First-principles data

Task: estimate the r²SCAN, for the best-conducting or the mean polarisation result for yttrium monotelluride (P63/mmc).
Answer: energy of the lowest plasmon for the best-conducting or the mean polarisation 16.06 eV

Task: estimate the r2SCAN result for Ge1 Nb1 Sb1 (P4/nmm) (wavelength: 633, thickness: 10).
Answer: least plasma energy over polarisations 2.06 eV, reflectance at 633 nm 49 %, plasmonic quality −ε1/ε2 at 633 nm 0.00, lightness L* 76, redness a* -1 and yellowness b* -3

Q: What does r²SCAN+rVV10 give for F8 Hg3 Nb2 O2 (Cm)?
A: The net moment is 0.00 μB/atom.

Q: What does HSE06 give for LiSr2TcH6 (Fm-3m)?
A: The theoretical band gap is 2.99 eV.

Task: estimate the PBEsol result for Au4 Sn5 (R3m).
Answer: density 10.98 g/cm³ and states at Fermi level 0.43 per eV per atom

Task: estimate the r²SCAN+rVV10 result for ordered Sn0.5Ge0.5Se (P4/mmm).
Answer: density 5.93 g/cm³, energy above competing phases 98 meV/atom, cohesive energy 3.49 eV/atom and states at Fermi level 0.06 per eV per atom

Task: estimate the r2SCAN result for LiPd2In (I4/mmm).
Answer: theoretical band gap 0.00 eV

Task: estimate the r2SCAN result for Ag2 La2 Lu3 Pd2 (I4mm).
Answer: volume 24.0 Å³/atom

Q: What does HSE06 give for CaGeO3 wollastonite (P-1)?
A: The theoretical band gap is 5.45 eV.

Task: estimate the r²SCAN+rVV10 result for Ga2 Mg1 Te4 (P-42m).
Answer: density 5.03 g/cm³ and cohesive energy 3.11 eV/atom

Q: What does r2SCAN give for Zr4FeP (P4/mcc) (no spin)?
A: The density is 6.66 g/cm³, the cohesive energy is 5.63 eV/atom and the states at Fermi level is 1.163 per eV per atom.

Task: estimate the r²SCAN+rVV10 result for InSb5 (P-3m1).
Answer: theoretical band gap 0.00 eV

Q: What does r2SCAN give for Ba4 Nb10 O25 (I-4)?
A: The contrast of the reflectance between polarisations at 555 nm is 4 points.

Q: What does PBEsol, Reuss's bound at 300 K give for Na2 Tl5 Tm1 (P4/mmm)?
A: The Reuss bulk modulus at 300 K by PBEsol is 25 GPa.

Task: estimate the r²SCAN+rVV10 result for ordered Sn0.5Ge0.5Cl2 (Amm2).
Answer: volume 33.9 Å³/atom

Q: What does r²SCAN with the coupling to phonons give for Be1 Sc2 Tc1 (Fm-3m)?
A: The Sommerfeld coefficient γ in r2SCAN is 12.02 mJ/(mol K²).

Task: estimate the r2SCAN result for B2 H6 Mg1 (R-3).
Answer: density 1.11 g/cm³, energy above competing phases 112 meV/atom and cohesive energy 3.27 eV/atom

Q: What does r²SCAN+rVV10 give for hexagonal barium hydride?
A: The energy of formation is -0.65 eV/atom.
As measured, BaH2 (Pnma) has a formation enthalpy of -178.7 kJ/mol (single crystal, 298 K).

Task: estimate the HSE06 result for O7 P4 S1 (Cm).
Answer: theoretical least direct gap 5.24 eV

Q: What does a learned potential, Reuss's bound at 300 K, on a structure that the potential relaxed and DFT didn't give for Cd2 Cu1 Mg3 Sr3 (P-62m)?
A: The Reuss bulk modulus at 300 K by a learned potential is 28.9 GPa.

Q: What does r2SCAN give for CsRu2B2 (I4/mmm)?
A: The density is 5.72 g/cm³, the cohesive energy is 5.17 eV/atom and the states at Fermi level is 0.366 per eV per atom.

Task: estimate the r²SCAN+rVV10 result for Rh1 Sn1 Ti1 (F-43m).
Answer: largest atomic moment 0.64 μB, magnetisation 0.20 T, size of the spin polarisation at Fermi level 80 % and lead of parallel spins over the best other order 29 meV per magnetic atom

Task: estimate the r²SCAN+rVV10 result for H1 Pt2 (R3m).
Answer: density 18.82 g/cm³, energy above competing phases 98 meV/atom, cohesive energy 4.76 eV/atom and states at Fermi level 0.51 per eV per atom

Task: estimate the HSE06 result for Mg3TeO6 (R-3).
Answer: net moment 0.00 μB/atom